Compound & Symmetry & Functional & Lowest zone-center optical phonon frequency (negative if imaginary) [cm⁻¹] \\
\hline
TlGaAl2Sb4 & No. 115 & PBE & 28.82 \\